Simulation summary

self-consistent HSE06 on r2SCAN+rVV10 geometries predicts that wurtzite AlN(0001) sandwiched between short-circuited B-terminated TiB2(0001) electrodes (t_FE = 8 cation layers, TiB2 (AlB2 type) strained to match the FE, single domain, abrupt metal/FE interfaces) (remark: the same calculation in HSE06 missed its lab check; a hybrid is unreliable in the metal) has an electron barrier height for polarization directed away from the interface of 2.30 eV, an electron barrier Φ_e at the interface with positive bound polarization charge of 3.43 eV, a hole injection barrier at the electrode from which the polarization points away of 3.40 eV and a hole SBH at the interface on the head side of the polarization vector of 2.27 eV.
TASK on r2SCAN+rVV10 geometries gives a shorted capacitor of polar (Pca21) Hf0.5Zr0.5O2 (111) between Ru(0001) electrodes (6 cation planes thick, ordered alloy, hcp Ru strained to fit the film, abrupt single-domain model, polarization counted from cubic fluorite, with 1/2 O removed and 1/2 N added for each outermost cation at its top interface, polarized toward the top interface) (remark: the same calculation in HSE06 missed its lab check) an electron barrier height for polarization directed away from the interface of 2.14 eV, an electron barrier Φ_e at the interface with positive bound polarization charge of 1.94 eV, a hole injection barrier at the electrode from which the polarization points away of 3.18 eV and a hole SBH at the interface on the head side of the polarization vector of 3.38 eV.
TASK on r2SCAN+rVV10 geometries gives an orthorhombic (Pca2_1) ZrO2(001) ferroelectric capacitor with Pd(111) electrodes at zero bias (film: 8 cation layers, single domain, electrodes: FCC Pd strained to film, interfaces: abrupt, polarization reference: cubic fluorite) (remark: the same calculation in HSE06 missed its lab check; the electrode is strained by up to 5.9%) an electron barrier height for polarization directed away from the interface of 2.68 eV, an electron barrier Φ_e at the interface with positive bound polarization charge of 3.04 eV, a hole injection barrier at the electrode from which the polarization points away of 2.42 eV and a hole SBH at the interface on the head side of the polarization vector of 2.06 eV.
HSE06 band edges on the r2SCAN+rVV10 line-up gives a shorted capacitor of wurtzite Ga0.67Sc0.33N (0001) between N-ended MoN(0001) electrodes (8 cation planes thick, ordered alloy with zigzag chains of the rarer cation, NiAs-type MoN strained to fit the film, abrupt single-domain model) (remark: this method missed its lab check; an electrode reconstructed) an electron barrier height for polarization directed away from the interface of 3.24 eV, an electron barrier Φ_e at the interface with positive bound polarization charge of 3.01 eV, a hole injection barrier at the electrode from which the polarization points away of 1.06 eV and a hole SBH at the interface on the head side of the polarization vector of 1.29 eV.
PBEsol on r2SCAN+rVV10 geometries predicts that an orthorhombic (Pca2_1) ZrO2(001) ferroelectric capacitor with Nb(110) electrodes at zero bias (ferroelectric thickness 8 cation layers, mismatch strain applied to the bcc Nb metal, abrupt junctions, one domain, P referred to centrosymmetric cubic fluorite) (remark: the same calculation in HSE06 missed its lab check) has an electron barrier height for polarization directed away from the interface of 0.81 eV, an electron barrier Φ_e at the interface with positive bound polarization charge of 0.57 eV, a hole injection barrier at the electrode from which the polarization points away of 3.06 eV and a hole SBH at the interface on the head side of the polarization vector of 3.30 eV.
TASK on r2SCAN+rVV10 geometries predicts that an MFM capacitor at 0 V (ferroelectric: tetragonal P4mm BaTiO3 (001), both electrodes: Ag (001)) (17 cation planes thick, ending in BaO, fcc Ag strained to fit the film, abrupt single-domain model) (remark: the same calculation in HSE06 missed its lab check; sensitive to the k-mesh) has an electron barrier height for polarization directed away from the interface of 1.48 eV, an electron barrier Φ_e at the interface with positive bound polarization charge of 0.57 eV, a hole injection barrier at the electrode from which the polarization points away of 1.13 eV and a hole SBH at the interface on the head side of the polarization vector of 2.03 eV.
LDA on r2SCAN+rVV10 geometries gives an MFM capacitor at V = 0 (film: Pca21 Hf0.5Zr0.5O2 (001), both electrodes: TiN (111) with Ti termination) (8 cation planes thick, ordered alloy, rock-salt TiN strained to fit the film, abrupt single-domain model, polarization counted from cubic fluorite, with 1 O added for each outermost cation at its top interface, polarized toward the top interface) (remark: the same calculation in HSE06 missed its lab check; a band edge is near the Fermi level in r2SCAN+rVV10, so carriers may spill into the film) an electron barrier height for polarization directed away from the interface of 0.70 eV, an electron barrier Φ_e at the interface with positive bound polarization charge of 0.25 eV, a hole injection barrier at the electrode from which the polarization points away of 3.30 eV and a hole SBH at the interface on the head side of the polarization vector of 3.74 eV.
RPBE on r2SCAN+rVV10 geometries gives a shorted capacitor of wurtzite Al0.67Sc0.33N (0001) on Pt(111) and under Al(111) (8 cation planes thick, ordered alloy with zigzag chains of the rarer cation, fcc Pt and fcc Al strained to fit the film, abrupt single-domain model, polarized away from the top interface) (remark: the same calculation in HSE06 missed its lab check; an electrode reconstructed) an electron barrier height for polarization directed away from the interface of 0.95 eV, an electron barrier Φ_e at the interface with positive bound polarization charge of 2.03 eV, a hole injection barrier at the electrode from which the polarization points away of 2.17 eV and a hole SBH at the interface on the head side of the polarization vector of 1.09 eV.
LDA on r2SCAN+rVV10 geometries predicts that a shorted capacitor of polar (Pca21) Hf0.5Zr0.5O2 (001) between Mo(110) electrodes (8 cation planes thick, ordered alloy, bcc Mo strained to fit the film, abrupt single-domain model, polarization counted from cubic fluorite, with 1/2 H added for each outermost cation at its top interface, polarized away from the top interface) (remark: the same calculation in HSE06 missed its lab check) has an electron barrier height for polarization directed away from the interface of 1.28 eV, an electron barrier Φ_e at the interface with positive bound polarization charge of 1.12 eV, a hole injection barrier at the electrode from which the polarization points away of 2.71 eV and a hole SBH at the interface on the head side of the polarization vector of 2.87 eV.
RPBE on r2SCAN+rVV10 geometries gives a shorted capacitor of wurtzite GaN (0001) between O-ended IrO2(101) electrodes (8 cation planes thick, rutile IrO2 strained to fit the film, single domain) (remark: the same calculation in HSE06 missed its lab check; the electrode is strained by up to 5.6%; an interface reacted; in GaN, electron barriers came out too high and hole barriers too low) an electron barrier height for polarization directed away from the interface of 0.57 eV, an electron barrier Φ_e at the interface with positive bound polarization charge of 1.18 eV, a hole injection barrier at the electrode from which the polarization points away of 1.45 eV and a hole SBH at the interface on the head side of the polarization vector of 0.84 eV.
PBEsol on r2SCAN+rVV10 geometries gives an orthorhombic (Pca2_1) Hf0.5Zr0.5O2(001) ferroelectric capacitor with W(110) electrodes at zero bias (8 cation planes thick, ordered alloy, bcc W strained to fit the film, abrupt single-domain model, polarization counted from cubic fluorite, with 1/6 O removed for each outermost cation at its top interface, polarized toward the top interface) (remark: the same calculation in HSE06 missed its lab check) an electron barrier height for polarization directed away from the interface of 1.36 eV, an electron barrier Φ_e at the interface with positive bound polarization charge of 1.48 eV, a hole injection barrier at the electrode from which the polarization points away of 2.69 eV and a hole SBH at the interface on the head side of the polarization vector of 2.57 eV.
HSE06 band edges on the r2SCAN+rVV10 line-up predicts that ferroelectric orthorhombic (Pca2_1) ZrO2(111) sandwiched between short-circuited Ir(111) electrodes (film: 6 cation layers, single domain, electrodes: FCC Ir strained to film, interfaces: abrupt, polarization reference: cubic fluorite) (remark: this method missed its lab check) has an electron barrier height for polarization directed away from the interface of 2.30 eV, an electron barrier Φ_e at the interface with positive bound polarization charge of 2.50 eV, a hole injection barrier at the electrode from which the polarization points away of 3.22 eV and a hole SBH at the interface on the head side of the polarization vector of 3.02 eV.
HSE06 band edges on the r2SCAN+rVV10 line-up gives a short-circuited metal-ferroelectric-metal capacitor of P4mm PbZr0.5Ti0.5O3(001) with SrO-terminated SrIrO3(001) as the metal (17 cation planes thick, ending in (Zr,Ti)O2, ordered alloy, cubic perovskite SrIrO3 strained to fit the film, abrupt single-domain model) (remark: this method missed its lab check; sensitive to spin; a band edge is near the Fermi level in r2SCAN+rVV10, so carriers may spill into the film) an electron barrier height for polarization directed away from the interface of 2.63 eV, an electron barrier Φ_e at the interface with positive bound polarization charge of 0.46 eV, a hole injection barrier at the electrode from which the polarization points away of 0.94 eV and a hole SBH at the interface on the head side of the polarization vector of 3.11 eV.
spin-polarized r2SCAN+rVV10 on geometries relaxed without spin predicts that a short-circuited metal-ferroelectric-metal capacitor of P4mm PbTiO3(001) with SrO-terminated SrRuO3(001) as the metal (17 cation planes thick, ending in TiO2, cubic perovskite SrRuO3 strained to fit the film, abrupt single-domain model, with Zr in place of all the outermost cations at its top interface, polarized toward the top interface) (remark: the same calculation in HSE06 missed its lab check; sensitive to spin; a band edge is near the Fermi level in r2SCAN+rVV10, so carriers may spill into the film) has an electron barrier height for polarization directed away from the interface of 1.57 eV, an electron barrier Φ_e at the interface with positive bound polarization charge of 0.20 eV, a hole injection barrier at the electrode from which the polarization points away of 0.40 eV and a hole SBH at the interface on the head side of the polarization vector of 1.78 eV.
PBEsol with a finer k-mesh on r2SCAN+rVV10 geometries gives the VN(111)/Pca2_1-HfO2(111)/VN(111) junction in short circuit with V termination of both electrodes (monodomain film of 6 cation layers, rocksalt VN electrodes strained to the film lattice, sharp interfaces, P relative to cubic fluorite) (remark: the same calculation in HSE06 missed its lab check; the electrode is strained by up to 7.3%; an electrode reconstructed) an electron barrier height for polarization directed away from the interface of 1.17 eV, an electron barrier Φ_e at the interface with positive bound polarization charge of 1.32 eV, a hole injection barrier at the electrode from which the polarization points away of 3.20 eV and a hole SBH at the interface on the head side of the polarization vector of 3.06 eV.
HSE06 band edges on the r2SCAN+rVV10 line-up gives a shorted capacitor of polar (Pca21) HfO2 (001) between Co-ended CoSi2(001) electrodes (8 cation planes thick, fluorite-type CoSi2 strained to fit the film, abrupt single-domain model, polarization counted from cubic fluorite) (remark: this method missed its lab check; the electrode is strained by up to 5.6%) an electron barrier height for polarization directed away from the interface of 2.34 eV, an electron barrier Φ_e at the interface with positive bound polarization charge of 3.59 eV, a hole injection barrier at the electrode from which the polarization points away of 3.87 eV and a hole SBH at the interface on the head side of the polarization vector of 2.61 eV.
LDA on r2SCAN+rVV10 geometries gives a shorted capacitor of polar (Pca21) HfO2 (001) between Ta(110) electrodes (8 cation planes thick, bcc Ta strained to fit the film, abrupt single-domain model, polarization counted from cubic fluorite) (remark: the same calculation in HSE06 missed its lab check) an electron barrier height for polarization directed away from the interface of 1.11 eV, an electron barrier Φ_e at the interface with positive bound polarization charge of 1.56 eV, a hole injection barrier at the electrode from which the polarization points away of 3.22 eV and a hole SBH at the interface on the head side of the polarization vector of 2.78 eV.
PBEsol on r2SCAN+rVV10 geometries predicts that a wurtzite-structured Al0.75Sc0.25N(0001) thin film with cobalt (0001) top and bottom electrodes shorted together (8 cation planes across the film, ordered cation sublattice with zigzag chains of the minority species, film's in-plane lattice imposed on hcp Co, abrupt interfaces and a single domain assumed) (remark: the same calculation in HSE06 missed its lab check; an electrode reconstructed) has an electron barrier height for polarization directed away from the interface of 1.68 eV, an electron barrier Φ_e at the interface with positive bound polarization charge of 1.95 eV, a hole injection barrier at the electrode from which the polarization points away of 1.93 eV and a hole SBH at the interface on the head side of the polarization vector of 1.66 eV.
PBEsol with a finer k-mesh on r2SCAN+rVV10 geometries gives the NiSi2(001)/Pca2_1-ZrO2(001)/NiSi2(001) junction in short circuit with Ni termination of both electrodes (idealized single-domain stack with sharp interfaces, film of 8 cation planes, its in-plane lattice imposed on NiSi2 (CaF2 prototype), polarization taken as the change from cubic fluorite) (remark: the same calculation in HSE06 missed its lab check; the electrode is strained by up to 5.8%) an electron barrier height for polarization directed away from the interface of 2.05 eV, an electron barrier Φ_e at the interface with positive bound polarization charge of 2.16 eV, a hole injection barrier at the electrode from which the polarization points away of 1.77 eV and a hole SBH at the interface on the head side of the polarization vector of 1.66 eV.
RPBE on r2SCAN+rVV10 geometries predicts that an MFM capacitor at 0 V (ferroelectric: tetragonal P4mm PbTiO3 (001), both electrodes: Rh (001)) (17 cation planes thick, ending in TiO2, fcc Rh strained to fit the film, abrupt single-domain model) (remark: the same calculation in HSE06 missed its lab check; carriers spilled into the film in r2SCAN+rVV10, so barriers and fields reflect a pinned band edge, not the interface) has an electron barrier height for polarization directed away from the interface of 0.54 eV, an electron barrier Φ_e at the interface with positive bound polarization charge of -0.34 eV, a hole injection barrier at the electrode from which the polarization points away of 1.19 eV and a hole SBH at the interface on the head side of the polarization vector of 2.07 eV.
PBEsol on r2SCAN+rVV10 geometries gives a shorted capacitor of tetragonal (P4mm) PbTiO3 (001) between Pd(001) electrodes (16 cation planes thick, ending in TiO2 below and PbO above, fcc Pd strained to fit the film, abrupt single-domain model, polarized toward the top interface) (remark: the same calculation in HSE06 missed its lab check) an electron barrier height for polarization directed away from the interface of 0.95 eV, an electron barrier Φ_e at the interface with positive bound polarization charge of 0.52 eV, a hole injection barrier at the electrode from which the polarization points away of 0.73 eV and a hole SBH at the interface on the head side of the polarization vector of 1.16 eV.
RPBE on r2SCAN+rVV10 geometries gives a shorted capacitor of wurtzite Zn0.67Mg0.33O (0001) between Pt(111) electrodes (8 cation planes thick, ordered alloy with zigzag chains of the rarer cation, fcc Pt strained to fit the film, abrupt single-domain model) (remark: the same calculation in HSE06 missed its lab check; a band edge may be pinned at the Fermi level) an electron barrier height for polarization directed away from the interface of 0.29 eV, an electron barrier Φ_e at the interface with positive bound polarization charge of 0.85 eV, a hole injection barrier at the electrode from which the polarization points away of 1.54 eV and a hole SBH at the interface on the head side of the polarization vector of 0.97 eV.
LDA on r2SCAN+rVV10 geometries gives an MFM capacitor at 0 V (ferroelectric: tetragonal P4mm PbZr0.5Ti0.5O3 (001), both electrodes: Cu (001)) (17 cation planes thick, ending in (Zr,Ti)O2, ordered alloy, fcc Cu strained to fit the film, abrupt single-domain model) (remark: the same calculation in HSE06 missed its lab check; a band edge may be pinned at the Fermi level) an electron barrier height for polarization directed away from the interface of 1.13 eV, an electron barrier Φ_e at the interface with positive bound polarization charge of 0.10 eV, a hole injection barrier at the electrode from which the polarization points away of 1.22 eV and a hole SBH at the interface on the head side of the polarization vector of 2.25 eV.
TASK on r2SCAN+rVV10 geometries gives an MFM capacitor at V = 0 (film: Pca21 Hf0.5Zr0.5O2 (001), both electrodes: TiC (111) with Ti termination) (t_FE = 8 cation layers, ordered cations, B1-TiC strained to the FE lattice, abrupt monodomain model, P vs. cubic fluorite) (remark: the same calculation in HSE06 missed its lab check; the film became distorted at an interface) an electron barrier height for polarization directed away from the interface of 0.92 eV, an electron barrier Φ_e at the interface with positive bound polarization charge of 0.53 eV, a hole injection barrier at the electrode from which the polarization points away of 4.39 eV and a hole SBH at the interface on the head side of the polarization vector of 4.78 eV.